DFT results

Al4N3As in P3m1, No. 156, under 3 GPa; PET-OMAD-S (machine-learned potential); volume: 13 Å³ per atom